formula  symmetry  functional  Debye temperature (elastic) [K]
GaCuPdIr  F-43m  GGA-PBEsol  325.9